MoH2Cp2 adsorbed on Mo(321) precovered with 10.8 H per nm², 1.67 nm² cell / rev-vdW-DF2 (remark: this method missed its lab check on clean surfaces; an adsorbate's ring lies on the surface, and has nearly left its metal) / adsorption energy (negative if bound): -3.13 eV
N atom adsorbed on H-terminated Co(0001) (one H per fcc hollow), coverage 1.19 per nm² / vdW-DF2 (remark: not checked against measurements; at best metastable, as a reacted form is lower in r2SCAN+rVV10) / adsorption energy (negative if bound): -3.62 eV / adsorption energy (against half a free N2 molecule): 1.50 eV